Calculated properties

When an orthorhombic (Pca2_1) Hf0.5Zr0.5O2(001) ferroelectric capacitor with C-terminated TiC(111) electrodes at zero bias (8 cation planes thick, ordered alloy, rock-salt TiC strained to fit the film, single domain, polarization counted from cubic fluorite, at the interface that the polarization points toward) is calculated with r2SCAN+rVV10 (remark: not checked against measurements; an electrode reconstructed; an interface reacted; the film reconstructed here), the areal density of O(film)–Ti(electrode) contacts is 11.4 per nm², the shortest O(film)–Ti(electrode) distance is 2.03 Å, the avg. contact length, film O to electrode Ti is 2.07 Å, the areal density of Hf(film)–C(electrode) contacts is 13.9 per nm², the shortest Hf(film)–C(electrode) distance is 2.26 Å and the avg. contact length, film Hf to electrode C is 2.60 Å. We ran r2SCAN+rVV10 on a shorted capacitor of polar (Pca21) Hf0.5Zr0.5O2 (001) between Ti-ended TiN(111) electrodes (8 cation planes thick, ordered alloy, at -2% biaxial strain, rock-salt TiN strained to fit the film, abrupt single-domain model, polarization counted from cubic fluorite, at the interface that the polarization points away from) (remark: not checked against measurements) and found that its areal density of O(film)–Ti(electrode) contacts is 23.7 per nm², its shortest O(film)–Ti(electrode) distance is 2.07 Å, its avg. contact length, film O to electrode Ti is 2.15 Å, its areal density of Hf(film)–Ti(electrode) contacts is 11.8 per nm², its shortest Hf(film)–Ti(electrode) distance is 2.92 Å and its avg. contact length, film Hf to electrode Ti is 3.32 Å. We ran r2SCAN+rVV10 on a zero-bias MIM junction of FE ZrO2(111) (Pca2_1) with Ti(0001) on both sides (6 cation planes thick, hcp Ti strained to fit the film, single domain, polarization counted from cubic fluorite, at the interface that the polarization points toward) (remark: not checked against measurements; the electrode is strained by up to 7.4%; an electrode reconstructed; an interface reacted) and found that its areal density of O(film)–Ti(electrode) contacts is 26.3 per nm², its shortest O(film)–Ti(electrode) distance is 1.98 Å, its avg. contact length, film O to electrode Ti is 2.17 Å, its areal density of Zr(film)–Ti(electrode) contacts is 41.6 per nm², its shortest Zr(film)–Ti(electrode) distance is 2.88 Å and its avg. contact length, film Zr to electrode Ti is 3.34 Å.